rev-vdW-DF2 gives CH3CH2C(C)(O)CHCC adsorbed on Ru(10-15) a minimum adsorbate–surface C–Ru distance of 2.01 Å, a minimum adsorbate–surface O–Ru distance of 1.92 Å, a length of the longest C-C bond within the adsorbed species of 1.55 Å and a C–O bond length in the adsorbate of 1.45 Å.